Simulation summary

| formula | space group | case | theory | remark | result |
|---|---|---|---|---|---|
| a-InGaZnO (In:Ga:Zn = 2:3:1) | - | O atom (bonded to 3 In; 2.80 Å from the defect) at interstitial H (charge -1; as a hydroxyl; nearest metals Zn at 2.3 Å, Zn at 2.4 Å, In at 2.6 Å, Ga at 2.6 Å and Ga at 2.7 Å) | LAK on r2SCAN geometries | such values missed their lab check; a learned potential made the glass; metals trap two of the electrons, and in HSE06 such forms are almost never as stable as charge +1; includes a lasting rearrangement of the glass | ¹⁷O QCC (C_Q) 4.52 MHz |
| OsAl | Pm$\bar{3}$m | Y impurity, element-rich limits at μ$_{i}$ = μ$_{i}$(pure element) or where a vacancy formation energy reaches zero, other compounds neglected | RPBE on r2SCAN geometries | the same calculation in r2SCAN missed its lab check; this route is in doubt | equilibrium activation energy for diffusion by the Os vacancy mechanism, relative to its most stable site (Os-rich limit) 3.78 eV; Os-rich equilibrium activation enthalpy of diffusion via V_Al, with its most stable site as the zero of energy 5.40 eV; Al-rich equilibrium activation enthalpy of diffusion via V_Os, with its most stable site as the zero of energy 2.96 eV; equilibrium activation energy for diffusion by the Al vacancy mechanism, relative to its most stable site (Al-rich limit) 7.48 eV |